Computed values

1. copper dialuminide (CuAl₂) (I4/mcm), suspended (110)-oriented film, 1.84 nm in thickness,, ordered oxygen adsorption at 4.9 atoms/nm² on the upper face of a slab of 17 atomic planes, each side ending in Al initially 1.35 Å from the Al plane beneath: r²SCAN O height above the topmost atom of the film -0.020 Å, smallest O adatom–Al nearest-neighbour separation 1.79 Å
2. nickel disilicide (NiSi₂) (Fm-3m), suspended (111)-oriented film, 1.24 nm in thickness,, atomic layers: 12, termination: Si on Ni (both surfaces), as-cut outer layer spacing: 0.78 Å, adsorbate: O (ordered, top surface), coverage: 8 atoms/nm²: r²SCAN O height above the topmost atom of the film 1.01 Å, smallest O adatom–Si nearest-neighbour separation 1.59 Å
3. elemental ruthenium (Ru) (P6₃/mmc), suspended (0001)-oriented film, 1.71 nm in thickness,, slab of 8 atomic layers, ordered O adlayer (7.9 atoms/nm²) on the top surface: r²SCAN O height above the topmost atom of the film 1.16 Å, smallest O adatom–Ru nearest-neighbour separation 1.98 Å
4. niobium monoarsenide (NbAs) (I4₁md), suspended (001)-oriented film, 1.77 nm in thickness,, non-symmetric slab, 12 layers of atoms, niobium-terminated upper face decorated with ordered oxygen adatoms at an areal density of 8.3 nm⁻²: r²SCAN O height above the topmost atom of the film 1.01 Å, smallest O adatom–Nb nearest-neighbour separation 2.01 Å
5. copper (Cu) (Fm-3m), suspended (111)-oriented film, 1.24 nm in thickness,, slab of 6 atomic layers, ordered O adlayer (9 atoms/nm²) on the top surface: r²SCAN (remark: magnetic here, unlike the bulk, perhaps spuriously) O height above the topmost atom of the film 1.01 Å, smallest O adatom–Cu nearest-neighbour separation 1.85 Å
6. moly disilicide (MoSi₂) (I4/mmm), suspended (001)-oriented film, 1.17 nm in thickness,, atomic layers: 9, termination: Si on Mo (both surfaces), as-cut outer layer spacing: 1.29 Å, adsorbate: O (ordered, top surface), coverage: 9.7 atoms/nm²: r²SCAN (remark: partly reconstructed from the ideal cut) O height above the topmost atom of the film 0.73 Å, smallest O adatom–Si nearest-neighbour separation 1.71 Å
7. ruthenium monoaluminide (RuAl) (Pm-3m), suspended (100)-oriented film, 1.04 nm in thickness,, 7 atomic layers, Al-terminated on both sides, ordered O adlayer of 5.6 atoms/nm² on the top surface: r²SCAN O height above the topmost atom of the film 0.91 Å, smallest O adatom–Al nearest-neighbour separation 1.82 Å
8. elemental rhodium (Rh) (Fm-3m), suspended (111)-oriented film, 1.1 nm in thickness,, slab of 5 atomic layers, ordered O adlayer (8 atoms/nm²) on the top surface: r²SCAN (remark: magnetic here, unlike the bulk, perhaps spuriously) O height above the topmost atom of the film 1.16 Å, smallest O adatom–Rh nearest-neighbour separation 1.95 Å
9. nickel monosilicide (NiSi) (Pnma), suspended (010)-oriented film, 1.17 nm in thickness,, slab of 7 atomic layers, ordered O adlayer (3.5 atoms/nm²) on the top surface: r²SCAN O height above the topmost atom of the film 0.97 Å, smallest O adatom–Si nearest-neighbour separation 1.71 Å